[LAK on r²SCAN geometries] Zn₂SnO₄ (P₄₁₂₂), with 12.5% of Sn replaced by Sb (1.5 × 10^21 cm^-3), periodic array of neutral dopants, at the undoped r2SCAN lattice, no spin-orbit coupling (remark: not checked against measurements): dopant scattering potential for electrons (rms matrix element times cell volume, between states 0.81 Å⁻¹ apart and 1.69 eV from the band edge) = 67 eV Å³
[LAK on r²SCAN geometries] α-Ga2O3 (R-3c) with W on 1.56% of the Ga sites (6.5×10²⁰ cm⁻³), periodic array of neutral dopants, at the undoped r2SCAN lattice, no spin-orbit coupling (remark: not checked against measurements): dopant scattering potential for electrons (rms matrix element times cell volume, between states 0.59 Å⁻¹ apart and 1.04 eV from the band edge) = 30 eV Å³
[HSE06 on r²SCAN geometries] wurtzite CdS (P63mc) with Br on 6.25% of the S sites (1.2×10²¹ cm⁻³), periodic array of neutral dopants, at the undoped r2SCAN+rVV10 lattice, no spin-orbit coupling (remark: not checked against measurements): dopant scattering potential for electrons (rms matrix element times cell volume, between states 0.47 Å⁻¹ apart and 0.85 eV from the band edge) = 63 eV Å³
[HSE06 on r²SCAN geometries] Zn₂SnO₄ (P₄₁₂₂), with 3.12% of O replaced by H (1.5 × 10^21 cm^-3), periodic array of neutral dopants, site beside 3 Zn and 1 Sn, at the undoped r2SCAN lattice, site symmetry 1, no spin-orbit coupling (remark: not checked against measurements): dopant scattering potential for electrons (rms matrix element times cell volume, between states 0.81 Å⁻¹ apart and 1.69 eV from the band edge) = 180 eV Å³
[TASK on r²SCAN geometries] GaAs (F-43m) with B on 1.56% of the Ga sites (3.4×10²⁰ cm⁻³), periodic array of neutral dopants, at the undoped r2SCAN lattice, no spin-orbit coupling (remark: not checked against measurements): dopant scattering potential for electrons (rms matrix element times cell volume, between states 0.96 Å⁻¹ apart and 0.43 eV from the band edge) = 130 eV Å³
[HSE06 on r²SCAN geometries] MgZnO2 (Pmc21) with Mo on 6.25% of the Mg sites (1.3×10²¹ cm⁻³), ordered alloy, periodic array of neutral dopants, at the undoped r2SCAN lattice, site symmetry 1, no spin-orbit coupling (remark: not checked against measurements; another form is close in energy, and other methods may prefer it): dopant scattering potential for electrons (rms matrix element times cell volume, between states 0.74 Å⁻¹ apart and 1.26 eV from the band edge) = 93 eV Å³
[r²SCAN on r²SCAN+rVV10 geometries] 2H-MoSe₂ (P63/mmc) containing 2.0×10²¹ cm⁻³ substitutional I_Se defects (6.25% of Se sites), bulk layered crystal, periodic array of neutral dopants, at the undoped r2SCAN+rVV10 lattice, no spin-orbit coupling (remark: not checked against measurements): dopant scattering potential for electrons (rms matrix element times cell volume, between states 1.10 Å⁻¹ apart and 0.03 eV from the band edge) = 46 eV Å³